Q: What does the Bethe-Salpeter equation for an X-ray absorption spectrum (on r2SCAN's bands) give for TlAgF6 (space group P-1) (element: F, site: F1)?
A: The X-ray absorption cross section at the first maximum of the fluorine K edge from the Bethe–Salpeter equation is 1.640 Mb.